compound & space group & functional & result \\
\hline
K₄NaCl₅ & R-3m & r2SCAN+rVV10 & hole eff. mass (ab plane) 7.7 m_e; m*_h,∥c 30 m_e \\
La₂Ga₃Al₃ & P-6m2 & r2SCAN meta-GGA & principal EFG component V_zz at the Ga site -1.24 ×10²¹ V/m²; EFG asymmetry parameter η at the Ga site 0.67; abs(C_Q) for Ga 5.12 MHz; highest Ga NQR frequency 2.74 MHz; principal EFG component V_zz at the Al site -0.91 ×10²¹ V/m²; EFG asymmetry parameter η at the Al site 0.49 \\
CsNaAg₂Cl₄ & I222 & r2SCAN+rVV10 & formation energy per atom -1.4 eV atom⁻¹ \\
Ni₉SnSi₂ & P4/mmm & r2SCAN meta-GGA & mean Ni Bader volume 10.8 Å³; mean Sn Bader volume 14.3 Å³; mean Si Bader volume 10.9 Å³ \\